compound  symmetry  case  functional  result
silicon-I  -  Ga–Cr defect pair (Ga_Si–Crᵢ), 0 charge state, S = 5/2, near-C3v symmetry  PBEsol on HSE06 geometries  sum of Cr atomic spin populations 3.26 electrons; sum of Ga atomic spin populations 0.09 electrons; sum of Si atomic spin populations 1.65 electrons
c-indium oxide  -  In-site Cr, defect charge +2, S = 1/2, In position (6 × O, d_avg = 2.19 Å), ~C2 point symmetry  DFT-HSE06  sum of Cr atomic spin populations 1.17 electrons; sum of In atomic spin populations 0.02 electrons; sum of O atomic spin populations -0.19 electrons
HfZrO4  Pc  Cr on Hf's site, polar orthorhombic phase, Hf and Zr in alternate (001) planes, charge -1, spin 3/2, about C1 symmetry  DD-PBE0 on HSE06 geometries  sum of Cr atomic spin populations 2.88 electrons; sum of Hf atomic spin populations 0.01 electrons; sum of O atomic spin populations 0.09 electrons; sum of Zr atomic spin populations 0.02 electrons